Simulation summary

cubic B₄P₃N (P-43m) / DFT-PBE / bulk modulus: 186 GPa
YAlSe3 (Imma) / DFT-PBEsol / formation energy: -1.21 eV/atom
hexagonal NiMnP (P-62m) / DFT (LDA) / density of states within about 0.2 eV of the Fermi level: 0.661 states/eV per atom / spin polarisation near the Fermi level: -55.98 % / largest spin moment on one atom: 2.089 μB
trigonal Rb₃Cl₂Br (P-3m1) / optB88-vdW / bulk modulus: 21 GPa
monoclinic PdPtIr₂Si₄ (Pm) / DFT-PBE / density of states within about 0.2 eV of the Fermi level: 0.144 states/eV per atom
tetragonal Ga₂YLaO₆ (P4/mmm) / DFT-PBEsol / bulk modulus: 198 GPa
tetragonal ordered AlP₀.₅As₀.₅ (P-4m2) / DFT (LDA) / elastic constant C33: 121.8 GPa / elastic constant C44: 57.24 GPa / Poisson's ratio (Hill average): 0.274 / Vickers hardness (empirical estimate): 6.670 GPa / longitudinal speed of sound in a polycrystal: 6.730 km/s / transverse speed of sound in a polycrystal: 3.757 km/s
BN, sheet, -1.5% biaxial strain in its plane / DFT-r2SCAN / computed smallest direct gap: 5.522 eV
rhombohedral AlFeBi₂O₆ (R-3), +2% biaxial strain in the (0001) plane, other dimensions held / DFT-PBEsol (remark: doubtful) / hole mass (harmonic mean over directions): 2.217 m_e
WRe2SnTe8 (Pm), at 4 GPa / PBE+D3(BJ) / volume: 23.5 Å³/atom
tetragonal BaNa₄S₂Br₂ (P4/mmm) / PW91 / computed band gap: 2.24 eV
monoclinic ordered Sn₀.₂₅Si₀.₇₅O₂ (C2/m), -2% biaxial strain in the (010) plane / HSE06@PBE / computed band gap: 5.62 eV
rhombohedral AlYN₂ (R-3m), on the lattice of YScN2 / SCAN / hole mass (harmonic mean over directions): 0.460 m_e
Pb2TiTaO6 (I4/m) / DFT-PBEsol / formation energy: -2.31 eV/atom
tetragonal ordered Mg₀.₅Cd₀.₅Te (P-4m2), -2.4% uniaxial strain along [001] / DFT-PBEsol / lattice constant a: 4.627 Å / lattice constant c: 6.282 Å / density: 4.839 g/cm³ / mean distance to the nearest neighbour: 2.788 Å / shortest distance from Cd to its first shell of neighbours: 2.812 Å / longest distance from Cd to its first shell of neighbours: 2.812 Å
orthorhombic Hf₂Mg₃O₇ (Cmc2₁) / DFT-PBEsol / mean electron effective mass: 0.41 m_e
Cd4SeSTe2 (Pm), +2.4% biaxial strain in the (001) plane, other dimensions held / DFT-r2SCAN / computed smallest direct gap: 0.418 eV
monoclinic GaCuBr₄ (C2/m), -1% uniaxial strain along [010] / DFT (LDA) / energy relative to the unstrained cell: 0.440 meV/atom / uniaxial stress, positive in tension: -0.643 GPa
KYSn2O6 (Amm2), at 2.5 GPa / DFT (LDA) / computed band gap: 1.58 eV
orthorhombic FeCaNa₂F₇ (Ima2) / PBE+U / net magnetic moment: 0.46 μB/atom
α-Zr (P6₃/mmc), -2.4% biaxial strain in the (0001) plane / DFT (LDA) (remark: doubtful) / energy relative to the unstrained cell: 9.983 meV/atom
orthorhombic ZnB₂CSi (Pmn2₁), at 1.5 GPa / DFT (LDA) (remark: doubtful: it relaxed to a cell whose proportions differ from the given one's by over 8%) / volume: 11.7 Å³/atom
monoclinic Sn₅MgO₆ (Cm), at 6 GPa / r2SCAN+D3(BJ) / volume: 15.1 Å³/atom
monoclinic PtVS₄ (P2/m), at 6 GPa / DFT-PBE / density of states within about 0.2 eV of the Fermi level: 0.425 states/eV per atom / spin polarisation near the Fermi level: 70.53 % / largest spin moment on one atom: 1.091 μB
orthorhombic PdCo (Cmmm), +2% uniaxial strain along [001] / EAM (force field) / energy relative to the unstrained cell: 1.458 meV/atom / uniaxial stress, positive in tension: 1.841 GPa
monoclinic ordered In₀.₇₅Ga₀.₂₅N (Cm) / DFT-r2SCAN / computed band gap: 0.21 eV
tetragonal Pd₂Pt (I4/mmm) / MACE-MPA-0 (machine-learned potential) / lowest optical phonon at the zone centre (negative if imaginary): 104.3 cm⁻¹
tetragonal CrCa₂O₃F (P4/nmm) / PBE+U / volume: 12.9 Å³/atom
Zn5Se4Te (I-4m2) / DFT-r2SCAN / volume: 23.8 Å³/atom
AuAgSn3 (C2) / WC / lowest optical phonon at the zone centre (negative if imaginary): 10.39 cm⁻¹
hexagonal Cs₂Se (P6₃/mmc) / mBJ / computed band gap: 3.03 eV
tetragonal RuWN (P4/nmm) / DFT-r2SCAN / volume: 11.5 Å³/atom